Computed values

According to r2SCAN+rVV10, Co₂PtNi [I4/mmm, No. 139] has a density of states within about 0.2 eV of the Fermi level of 0.711 states/eV per atom, a mean Fermi velocity of 4.412 10⁵ m/s, a spin polarisation near the Fermi level of -61.16 % and a largest spin moment on one atom of 2.075 μB.
According to r2SCAN, RhPd [P3m1] has a density of states within about 0.2 eV of the Fermi level of 1.673 states/eV per atom and a mean Fermi velocity of 2.793 10⁵ m/s.
According to HSE06, a (100)-oriented surface of Ba₂CaReO₆ [I4/m, No. 87] (thickness t = 11.8 Å) has a density of states within about 0.2 eV of the Fermi level of 0.360 states/eV per atom.
According to PBEsol, a (10-11)-oriented surface of Cu₃Ge [P6₃/mmc, No. 194] (thickness t = 12.2 Å) has a density of states within about 0.2 eV of the Fermi level of 0.311 states/eV per atom.
At the r2SCAN+SOC level, the (10-10) surface of Ca3Pd2Ga3Ge [P-62m] (18.8 Å film) shows a density of states within about 0.2 eV of the Fermi level of 0.340 states/eV per atom.
At the PBEsol level, a (10-10)-oriented film of VNi₃ (ca. 8 Å thick, outermost nickel exchanged for cobalt) (remark: doubtful) shows a density of states within about 0.2 eV of the Fermi level of 1.008 states/eV per atom, a spin polarisation near the Fermi level of -38.21 % and a largest spin moment on one atom of 1.371 μB.
According to PBEsol, a (010)-oriented surface of Y₂CrMoCSi₂ [Cm, No. 8] (thickness t = 9.3 Å) has a density of states within about 0.2 eV of the Fermi level of 0.590 states/eV per atom.
At the HSE06 level, the (10-11) surface of WRh3 [P63/mmc] (15.9 Å film) shows a density of states within about 0.2 eV of the Fermi level of 0.665 states/eV per atom.
According to PBEsol, CrZn4 [I4/m] has a density of states within about 0.2 eV of the Fermi level of 0.393 states/eV per atom, a spin polarisation near the Fermi level of -10.98 %, a shear modulus (Hill average) of 34.11 GPa, a Young's modulus (Hill average) of 91.81 GPa, an elastic constant C11 of 146.1 GPa and an elastic constant C12 of 74.07 GPa.
According to PBEsol, Fe₃AlSi₂ [P4/mmm, No. 123] has a density of states within about 0.2 eV of the Fermi level of 0.626 states/eV per atom, a shear modulus (Hill average) of 144.9 GPa, a Young's modulus (Hill average) of 361.4 GPa, an elastic constant C11 of 422.0 GPa, an elastic constant C12 of 153.9 GPa and an elastic constant C13 of 147.6 GPa.
At the PBEsol level, a (100)-oriented surface of CrSi [P4/nmm, No. 129] (thickness t = 10.5 Å) shows a density of states within about 0.2 eV of the Fermi level of 0.656 states/eV per atom, a spin polarisation near the Fermi level of 4.72 % and a largest spin moment on one atom of 1.825 μB.
At the PBEsol level, NaLi₂CrO₄ [I-42m, No. 121] shows a density of states within about 0.2 eV of the Fermi level of 0.527 states/eV per atom, a spin polarisation near the Fermi level of 100 %, a shear modulus (Hill average) of 24.86 GPa, a Young's modulus (Hill average) of 64.75 GPa, an elastic constant C11 of 129.1 GPa and an elastic constant C12 of 37.02 GPa.